{"formula": "Cu2ZnCl4", "sg": "I-42m", "xc": "hybrid DFT (HSE06)", "calculated energy band gap [eV]": 3.18}
{"formula": "Ti2W3", "sg": "No. 166", "case": "+3% (0001) biaxial strain", "xc": "SG4", "D(E) averaged from about 0.2 eV below to about 0.2 eV above EF [states/eV per atom]": 1.189, "ΔE vs. the undeformed cell [meV atom⁻¹]": 28.59, "average in-plane stress (σxx + σyy)/2 (tensile > 0) [GPa]": 9.432}
{"formula": "CuAg2In", "sg": "I4/mmm", "xc": "DFT (LDA)", "volume per atom [A^3/atom]": 15.8}
{"formula": "LiAuH2", "sg": "R-3m", "xc": "optB88-vdW", "Debye temperature from elastic constants [K]": 255.3}
{"formula": "WMoRu2", "sg": "No. 65", "xc": "OFR2", "volume per atom [A^3/atom]": 14.5}
{"formula": "Zn2HgSTe2", "sg": "Imm2", "xc": "Stillinger-Weber (force field)", "lowest q = 0 optical phonon frequency ν_opt (minus sign if imaginary) [cm^-1]": 56.96}
{"formula": "ZrRu2Sn", "sg": "Fm-3m", "xc": "PET-OMAD-S (machine-learned potential)", "volume per atom [A^3/atom]": 16.3}
{"formula": "Ga3In2As4Sb", "sg": "No. 160", "xc": "PET-OMat-S+D3(BJ) (machine-learned potential)", "lowest q = 0 optical phonon frequency ν_opt (minus sign if imaginary) [cm^-1]": 29.04}
{"formula": "Cd5MgS4Te2", "sg": "No. 25", "xc": "r2SCAN+D3(BJ)-ATM", "directionally averaged hole effective mass (harmonic mean) [mₑ]": 0.360}
{"formula": "TaVCu6Zn4", "sg": "No. 139", "case": "under an applied pressure of 20 GPa", "xc": "DFT-PBEsol", "remark": "without LO-TO splitting", "ω_max(Γ) [cm^-1]": 327}
{"formula": "BaIr2BAs", "sg": "I4mm", "xc": "DFT-PBEsol", "single-crystal elastic constant C33 [GPa]": 113.4, "single-crystal elastic constant C44 [GPa]": 42.84, "directionally averaged bare plasma frequency [eV]": 2.685, "ωp (basal plane) [eV]": 2.580, "Drude ħω_p (c-axis component) [eV]": 2.884, "orientation-averaged ρλ product [10⁻¹⁶ Ω m²]": 30.82}
{"formula": "La2Mn2O3Se2", "sg": "No. 139", "xc": "optB86b-vdW", "remark": "doubtful: it includes the strain energy of another functional's geometry", "enthalpy of formation [eV atom⁻¹]": -2.27}